First-principles data

AgAlSi2S6 (I-42d) by DFT (PBE) → calculated density 2.80 g/cm3, decomposition energy (negative if stable) 31 meV/atom, atomization energy per atom 4.03 eV atom⁻¹
Y2FeCrO6 (P21/c) by r2SCAN+U → maximum on-site magnetic moment 3.94 Bohr magnetons, magnetization 0.00 T, min(E_non-FM) − EFM -94 meV per magnetic atom
jadeite-type NaAlGe2O6 by r2SCAN meta-GGA → volume 11.1 Å³/atom
EuCO3 (europous carbonate) (R3m) by r2SCAN+U, with Eu²⁺ and U = 5 eV → band gap calculated using r²SCAN+U with explicit 4f electrons 2.92 eV
YCo2B2 (Fddd) by DFT (PBE) → calculated band gap 0.00 eV
Li5TiN3 (Imm2) by r2SCAN meta-GGA → calculated density 2.44 g/cm3, decomposition energy (negative if stable) -94 meV/atom, atomization energy per atom 3.98 eV atom⁻¹ [experiment: Li5TiN3 (cubic, Ia-3): density 2.42 g/cm³ (X-ray)]
FeB-type lanthanum monosilicide by r2SCAN meta-GGA → calculated density 5.35 g/cm3, atomization energy per atom 5.10 eV atom⁻¹ [experiment: density 5.386 g/cm³ (orthorhombic, X-ray density)]
NaLa3Se5 (P63/mcm) by r2SCAN meta-GGA → volume 26.3 Å³/atom
Mn2NbVO6 (R3) by r2SCAN meta-GGA → calculated density 5.21 g/cm3, atomization energy per atom 5.93 eV atom⁻¹
Sc3SnN (Pm-3m) by r2SCAN meta-GGA → ΔEf -1.29 eV atom⁻¹
CaAc2P2 (P4/nmm) by r2SCAN meta-GGA → ΔEf -1.39 eV atom⁻¹
K2PtP2 (Cmcm) by DFT (PBE) → calculated density 3.88 g/cm3, atomization energy per atom 3.42 eV atom⁻¹
MgTi2I6 (R-3m) by r2SCAN+rVV10 → calculated density 4.85 g/cm3, decomposition energy (negative if stable) 1 meV/atom, atomization energy per atom 3.28 eV atom⁻¹
Y2ZnSe4 (Fd-3m) by r2SCAN meta-GGA → calculated density 4.93 g/cm3, decomposition energy (negative if stable) 49 meV/atom, atomization energy per atom 4.60 eV atom⁻¹
K2P2S6 (Immm) by HSE06 hybrid DFT → calculated direct band gap 2.65 eV
CaFe2O4 (monocalcium ferrite) (R-3) by r2SCAN+U → net magnetization 0.00 μ_B/atom
SrNi2O5 (P-1), no spin by r2SCAN+rVV10 → calculated density 4.99 g/cm3, atomization energy per atom 4.83 eV atom⁻¹
BeHF (I-4m2) by r2SCAN meta-GGA → ΔEf -1.74 eV atom⁻¹
NiMnFeO4 (Imma) by r2SCAN+rVV10 → calculated density 5.47 g/cm3, decomposition energy (negative if stable) -12 meV/atom, atomization energy per atom 5.29 eV atom⁻¹, DOS at EF 0.14 per eV per atom
K5NiGe2O8 (Cc) by r2SCAN+U → volume 18.2 Å³/atom
UMo2N6 (Amm2) by r2SCAN meta-GGA → volume 13.4 Å³/atom
LuHBr (R-3m) by DFT (PBE) → calculated band gap 0.00 eV
UFe2SiC (Cmcm) by the free ion's multiplets → 300 K effective moment of the f-block ion in the free-ion limit 3.7 Bohr magnetons
BaYCu2Ge2 (P-3m1) by r2SCAN meta-GGA → ΔEf -0.61 eV atom⁻¹
CaRh2B2 (Fddd) by DFT (PBE) → shear modulus μ 53.2 GPa, elastic modulus 143 GPa
Li3Co2(PO4)(P2O7) (P1) by r2SCAN+U → volume 12.0 Å³/atom
Nd3Pt7Sb4 (C2/m) by r2SCAN meta-GGA → ΔEf -0.97 eV atom⁻¹
CaIn2Se4 (Fd-3m) by r2SCAN+rVV10 → calculated density 4.93 g/cm3, decomposition energy (negative if stable) 96 meV/atom, atomization energy per atom 3.67 eV atom⁻¹
SrAlF5 (Pnma) by r2SCAN meta-GGA → ΔEf -4.01 eV atom⁻¹
SrPd2Pb2 (I4/mmm) by r2SCAN meta-GGA → net magnetization 0.00 μ_B/atom
AuGaI4 (I-4) by HSE06 hybrid DFT → calculated direct band gap 2.97 eV, calculated density 5.07 g/cm3, decomposition energy (negative if stable) 10 meV/atom
Rb2SiAs2 (Ibam) by HSEsol → calculated direct band gap 2.11 eV, calculated density 3.68 g/cm3, decomposition energy (negative if stable) -107 meV/atom